SrV₂O₆ in C2/m
functional: HSE06 hybrid DFT
computed band gap: 4.53 eV

Li₂SnPoO₆ in Pnn2
functional: HSE06 hybrid DFT
computed band gap: 2.74 eV

YGeBr₂Cl₃ in P2₁/m
functional: r2SCAN+D4
computed band gap: 3.84 eV

Pa₂Ni₈P in Amm2
functional: r2SCAN meta-GGA
computed band gap: 0.00 eV

Hf₂N₂IBr in P2₁/m
functional: DD-r2SCANH with spin-orbit coupling
computed band gap: 2.50 eV

MgZnSe2 in Pna21
functional: HSE06 hybrid DFT
computed band gap: 3.13 eV

BaPtIn in P4/nmm
functional: r2SCAN meta-GGA
computed band gap: 0.00 eV

Ba₂InSbTe₅ in Cmc2₁
functional: DD-RSH-CAM with spin-orbit coupling
computed band gap: 1.21 eV